Simulation summary

Task: estimate the r2SCAN result for silica (SiO2) in P6/mmm.
Answer: electronic permittivity by r2SCAN 2.04
Measurements on SiO2 (amorphous) find an electronic permittivity of 2.13 (293 K, square of refractive index).

Q: What does r2SCAN give for a neutral N vacancy in Lu8Zr7N6 in P-31m (N-rich)?
A: The formation energy is 4.81 eV.